Calculated properties

According to DFT-r2SCAN, Re on Al's site in YAG (Y3Al5O12) (Ia-3d) (on the 16a site with 6 O neighbours at a mean 1.92 Å) has a closest rhenium–oxygen distance, charge state +4 of 1.88 Å, a Re off-site displacement, q = +4 of 0.00 Å, a closest rhenium–oxygen distance, charge state +3 of 1.92 Å, a Re off-site displacement, q = +3 of 0.00 Å, a closest rhenium–oxygen distance, charge state +2 of 1.94 Å and a Re off-site displacement, q = +2 of 0.00 Å.
According to RPBE//rev-vdW-DF2, *Al(C$_2$H$_5$)F$_2$ → *Al(C$_2$H$_5$)F + *F on the Al/Ru-terminated RuAl(110) facet (remark: this method puts whole depositions too far uphill) has a reaction energy relative to isolated adsorbed species, without coadsorbate interactions of 0.51 eV.